DFT results

Q: What does optB88-vdW//rev-vdW-DF2 give for the reaction Ru(C2H5)Cp(CO)2* → Ru(C2H5)(CO)2* + (Cp)* on Ru(0001) precovered with 7.5 CO per nm² (1.59 nm² cell) (remark: the same calculation in rev-vdW-DF2 missed its lab check on clean surfaces' barriers; DFT didn't follow the whole path; the clean surface's value is doubtful; it binds differently on the clean surface)?
A: The ΔE_TS relative to the clean surface (gas-phase reference for both) is 1.67 eV.

Q: What does optB88-vdW//rev-vdW-DF2 give for *RhCl₃ → *RhCl₂ + *Cl on CH₃*-precovered Rh(111), 7.0 CH₃* nm⁻² (surface cell area 1.01 nm²) (remark: the same calculation in rev-vdW-DF2 missed its lab check on clean surfaces' barriers; the saddle has no imaginary mode on a rigid slab; the clean surface's value is doubtful)?
A: The ΔE_TS relative to the clean surface (gas-phase reference for both) is 1.37 eV.

Task: estimate the RPBE//rev-vdW-DF2 result for the reaction Mo((CH3)3CN)2(N(CH3)2)2* → Mo((CH3)3CN)(N(CH3)2)2* + (CH3)3CN* on Mo(321) precovered with 5.4 Al per nm² (1.67 nm² cell) (remark: the clean surface's value is doubtful).
Answer: ΔE_TS relative to the clean surface (gas-phase reference for both) 1.16 eV

Task: estimate the r²SCAN+rVV10//rev-vdW-DF2 result for the reaction Ir(EtCp)(cod)* + O* → Ir(EtCp)* + cyclo[CH(O)CH2CH2CHCHCH2CH2CH]* on Ir(111) precovered with 5.0 O per nm² (1.61 nm² cell, cod: 1,5-cyclooctadiene) (remark: the same calculation in rev-vdW-DF2 missed its lab check on clean surfaces' barriers; the clean surface's value is doubtful; DFT didn't follow the whole path; the clean surface's cell may differ in width; it binds differently on the clean surface).
Answer: ΔE_TS relative to the clean surface (gas-phase reference for both) 2.22 eV